Computed values

* LaOH (space group Fddd): DFT (PBE) distance from H to its farthest first-shell neighbor 2.410 Å
* orthorhombic HCoSe2 (space group Cmcm, No. 63), pressure: 5 GPa: DFT (r2SCAN) distance from H to its farthest first-shell neighbor 1.720 Å, ΔV/V -5.108 %